First-principles data

| Compound | Space group | System | Method | Remark | Result |
|---|---|---|---|---|---|
| tetragonal HgInAlTe4 | I-4, No. 82 | neutral antisite Te on the In sublattice, supercell of 35 atoms | PBE+D3 | - | calculated width of the largest electronic gap close to E_F 0.506 eV; calculated highest occupied to lowest unoccupied eigenvalue gap 0.029 eV |
| trigonal HfTa2C3 | P-3m1, No. 164 | (10-10) facet, slab thickness = 11.1 Å | r2SCAN meta-GGA | doubtful: it includes the strain energy of another functional's geometry | surface energy per unit area 3.8 J/m^2 |
| orthorhombic MoSiO4 | Cmmm, No. 65 | (100) facet, slab thickness = 12.7 Å | DFT (PBEsol) | - | average nearest-neighbour interatomic distance 1.816 Å; slab thickness between the outermost nuclei 12.27 Å; shortest interatomic distance 1.665 Å |
| monoclinic Cd5STe4 | Cm, No. 8 | Bi atom occupying a Te lattice site (site 1 of 4), 1 out of 12 | PET-OMat-S+D3(BJ) (machine-learned potential) | - | substitution energy 1.8 eV |
| CuAu-I AlGaAs2 | - | neutral antisite Al on the Ga sublattice, supercell of 32 atoms | HSE06@PBE | - | calculated width of the largest electronic gap close to E_F 1.644 eV; calculated highest occupied to lowest unoccupied eigenvalue gap 1.644 eV |
| orthorhombic PdAuSn8 | C222, No. 21 | - | DFT (PBEsol) | - | lowest ω_opt(Γ) (< 0 if imaginary) 37.88 cm-1 |
| trigonal AsSbCl3I3 | P3, No. 143 | isolated sheet, number of layers: 2 | PBE+D3(BJ) | doubtful | electron affinity (EA) 4.7 eV |
| Cd3SSe2 | Imm2 | (100) surface, 8.6 Å film | DFT (PBE) | - | electron affinity (EA) 4.4 eV |